Computed values

crystal  case  method  remark  shortest bond length Si-Si [Å]  longest bond length Si-Si [Å]  bond length Si-Si (to the adsorbate) [Å]
bare Si(100), with buckled dimers (p(2×2))  surface Si atom (bonded to 3 Si, and to Si of the adsorbate; 0.3 Å below the adsorbate-free surface's top heavy atom) beside reacted SiH3(NiPr2) (split into C6H16NSi (on Si) and H (on Si)), coverage 0.85 per nm²  r²SCAN+rVV10  other products may be lower  2.38  2.39  2.35